Calculated properties

Within r²SCAN, Ba1 Cl1 F6 Sb1 (No. 160) is found to have a density of 3.86 g/cm3, an energy above the lowest-energy combination of other phases of 15 meV/atom and a cohesive energy E$_c$ of 4.13 eV per atom. Rh$_2$O$_3$(III) was studied in r²SCAN, where its density equals 8.13 g/cm3, its energy above the lowest-energy combination of other phases equals -33 meV/atom and its cohesive energy E$_c$ equals 4.77 eV per atom. As measured, it has a density of 8.19 g/cm³ (III, orthorhombic, X-ray density, metastable at room temperature, X-ray diffraction). Within r²SCAN, Zn6Ge3Se5S7 (Cm) is found to have a density of 4.31 g/cm3, an energy above the lowest-energy combination of other phases of 29 meV/atom and a cohesive energy E$_c$ of 3.24 eV per atom. B1 La1 O3 (No. 62) was studied in r²SCAN, where its density equals 5.30 g/cm3, its energy above the lowest-energy combination of other phases equals -69 meV/atom and its cohesive energy E$_c$ equals 7.07 eV per atom. In the lab, B1 La1 O3 (high-temperature monoclinic, P21/m) shows a density of 5.12 g/cm³ (X-ray density). Within r2SCAN+rVV10, Li2 Sb1 (No. 63) is found to have a density of 3.69 g/cm3, a cohesive energy E$_c$ of 2.58 eV per atom and a total DOS at the Fermi energy of 0.104 per eV per atom. As measured, Li2 Sb1 (Mg2Ga type, P-62c) has a density of 3.79 g/cm³ (directly measured density). Within r²SCAN, B5 C1 Rb1 (No. 26) is found to have a density of 3.46 g/cm3, an energy above the lowest-energy combination of other phases of 16 meV/atom and a cohesive energy E$_c$ of 5.72 eV per atom. Within r2SCAN+U, Cs2KCoF6 (Fm-3m) is found to have a density of 4.35 g/cm3 and an energy above the lowest-energy combination of other phases of -45 meV/atom. Within r²SCAN, Mo2 Nb4 Sn1 Zn1 (No. 47) is found to have a density of 9.03 g/cm3, an energy above the lowest-energy combination of other phases of 130 meV/atom, a cohesive energy E$_c$ of 5.27 eV per atom and a total DOS at the Fermi energy of 0.95 per eV per atom. InGeBr3 (R3c) was studied in r2SCAN+rVV10, where its density equals 4.27 g/cm3, its energy above the lowest-energy combination of other phases equals 197 meV/atom and its cohesive energy E$_c$ equals 2.84 eV per atom. Within r2SCAN+rVV10, KGe5As5P2 (Pmc21) is found to have a density of 3.84 g/cm3 and a cohesive energy E$_c$ of 3.50 eV per atom. Within r²SCAN, Na1 Nb2 O6 Rb1 (No. 38) is found to have a density of 4.91 g/cm3 and a cohesive energy E$_c$ of 5.88 eV per atom. Within GGA-PBEsol, Nb4N3 (P-3m1) is found to have a density of 8.31 g/cm3 and a total DOS at the Fermi energy of 0.44 per eV per atom. In the lab, NbN0.75 (alloy, γ, I4/mmm) shows a density of 8.32 g/cm³ (pycnometric). In1 Pd3 (No. 221) was studied in r²SCAN, where its density equals 11.27 g/cm3, its cohesive energy E$_c$ equals 4.15 eV per atom and its total DOS at the Fermi energy equals 0.747 per eV per atom. Within r2SCAN+rVV10, NaAlS2 (R-3m) is found to have a density of 2.68 g/cm3, an energy above the lowest-energy combination of other phases of 17 meV/atom and a cohesive energy E$_c$ of 4.15 eV per atom. MgThN2 (I41/amd) was studied in r²SCAN, where its density equals 7.56 g/cm3 and its cohesive energy E$_c$ equals 5.65 eV per atom. NbPtSn (P63/mmc) was studied in LDA, where its density equals 13.06 g/cm3 and its total DOS at the Fermi energy equals 0.94 per eV per atom. Within GGA-PBEsol, Ge3 Y5 (No. 193) is found to have a density of 5.65 g/cm3 and a total DOS at the Fermi energy of 0.53 per eV per atom. When it is measured, the density is 5.4 g/cm³ (hexagonal). Within r2SCAN+rVV10, O11 P2 Si1 Sn2 Tl4 (No. 4) is found to have a density of 6.12 g/cm3 and a cohesive energy E$_c$ of 4.89 eV per atom. Within r2SCAN+U, Cu1 Ni1 O6 V2 (No. 1) is found to have a density of 5.39 g/cm3. Pt1 Zr2 (No. 140) was studied in r²SCAN, where its density equals 10.29 g/cm3, its cohesive energy E$_c$ equals 6.51 eV per atom and its total DOS at the Fermi energy equals 0.987 per eV per atom. Within r²SCAN, Au1 H1 La1 Si1 (No. 164) is found to have a density of 8.61 g/cm3, an energy above the lowest-energy combination of other phases of -23 meV/atom and a total DOS at the Fermi energy of 0.32 per eV per atom. CaPd2Tl (Fm-3m) was studied in r²SCAN, where its density equals 9.72 g/cm3, its energy above the lowest-energy combination of other phases equals 43 meV/atom, its cohesive energy E$_c$ equals 3.62 eV per atom and its total DOS at the Fermi energy equals 0.46 per eV per atom. BaIn2Ga2 (I4/mmm) was studied in GGA-PBEsol, where its density equals 6.71 g/cm3 and its total DOS at the Fermi energy equals 0.20 per eV per atom. Within r2SCAN+rVV10, Bi1 Br6 Cu1 Na2 (No. 146) is found to have a density of 4.49 g/cm3, an energy above the lowest-energy combination of other phases of 26 meV/atom and a cohesive energy E$_c$ of 2.87 eV per atom.